Computed values

crystal & space group & theory & G$_H$ [GPa] & Young's modulus (Voigt–Reuss–Hill average) [GPa] & elastic modulus C$_{11}$ [GPa] & elastic modulus C$_{12}$ [GPa] & elastic modulus C$_{13}$ [GPa] & elastic modulus C$_{33}$ [GPa] \\
\hline
YScN2 & I41/amd & PET-OMat-S+D3(BJ) (machine-learned potential) & 135.0 & 322.4 & 354.3 & 79.06 & 86.14 & 370.8 \\